Computed values

Q: What does DFT-PBEsol give for substitutional N on the O site (NO) (next to 1 Sb) in Cs2BiSbO4 [C2, #5] (12.5% N)?
A: The net spin moment of the cell is 1 μB and the largest spin moment on one atom is 0.274 μB.

Task: estimate the DFT-PBEsol result for a neutral Ti vacancy in TiO2-II [Pbcn] (24-atom cell).
Answer: net spin moment of the cell 4 μB and largest spin moment on one atom 0.395 μB

Task: estimate the PBE0 result for substitutional Sb on the Pb site (SbPb) in lead titanium oxide [P-1, #2] (1 in 8) (remark: doubtful).
Answer: net spin moment of the cell 0.000 μB and largest spin moment on one atom 0.001 μB

Task: estimate the mBJ result for substitutional vanadium on the Sn site (site 2 of 3) in HfSn3O8 (hafnium tin oxide) [Pmmm, #47] (1 in 6).
Answer: net spin moment of the cell 1 μB and largest spin moment on one atom 0.887 μB

Q: What does DFT-PBEsol give for a neutral missing Mg atom (VMg) in ordered Mg0.5Zn0.5O [R-3m, #166] (28-atom cell)?
A: The net spin moment of the cell is 1.936 μB and the largest spin moment on one atom is 0.151 μB.

Q: What does DFT-PBEsol give for a neutral missing As atom (VAs) in KZnAs (potassium zinc arsenide) [P6_3/mmc, #194] (24-atom cell) (remark: doubtful)?
A: The net spin moment of the cell is 0.444 μB and the largest spin moment on one atom is 0.024 μB.

Task: estimate the DFT-PBEsol result for substitutional Si on the Al site (SiAl) (site 1 of 3) in ordered In0.25Al0.75N [P3m1, #156] (1 in 12) (remark: doubtful).
Answer: net spin moment of the cell 0.114 μB and largest spin moment on one atom 0.012 μB

Q: What does DFT-PBE give for a neutral Ti-on-Co antisite (site 2 of 2) in TiMoCo6 [P-6m2] (24-atom cell) (remark: doubtful)?
A: The net spin moment of the cell is 2.348 μB.

Q: What does DFT-PBEsol give for substitutional Ga on the Hg site (GaHg) (next to 4 S) in Cd4Hg2S3Se3 [P3m1, #156] (25% Ga) (remark: doubtful)?
A: The net spin moment of the cell is 0.200 μB and the largest spin moment on one atom is 0.096 μB.

Task: estimate the revPBE result for a neutral missing Si atom (VSi) (site 2 of 4) in ordered Sn0.2Si0.8C [P3m1, #156] (30-atom cell) (remark: doubtful: the moment doesn't fit the electron count, so bands are partly filled on this k-mesh).
Answer: net spin moment of the cell 1.407 μB and largest spin moment on one atom 0.191 μB

Q: What does DFT-PBEsol give for a neutral O vacancy (next to 4 La) in La2Sn2O7 [Fd-3m] (44-atom cell) (remark: doubtful)?
A: The net spin moment of the cell is 0.111 μB and the largest spin moment on one atom is 0.010 μB.

Q: What does DFT-r2SCAN give for substitutional Au on the Be site (AuBe) in BeTeO4 [I-4, #82] (1 in 5)?
A: The net spin moment of the cell is 0.999 μB and the largest spin moment on one atom is 0.518 μB.

Task: estimate the DFT-HSE06 result for Al substituting for Ge (site 2 of 4) in Ge4STeSe2 [Pm] (1 in 16) (remark: doubtful).
Answer: net spin moment of the cell 0.000 μB and largest spin moment on one atom 0.000 μB

Task: estimate the DFT (LDA) result for substitutional N on the C site (NC) (site 2 of 2) in 4H-carborundum (under -1% of biaxial strain in the (0001) plane, 1 in 16) (remark: doubtful).
Answer: net spin moment of the cell 0.001 μB and largest spin moment on one atom 0.000 μB

Q: What does DFT (LDA) give for S substituting for N in a sheet of BN (1 in 16)?
A: The net spin moment of the cell is 1 μB and the largest spin moment on one atom is 0.048 μB.

Q: What does DFT-PBEsol give for Si substituting for P in Ca3P2O8 [R-3m] (12.5% Si) (remark: doubtful: the moment doesn't fit the electron count, so bands are partly filled on this k-mesh)?
A: The net spin moment of the cell is 0.864 μB and the largest spin moment on one atom is 0.179 μB.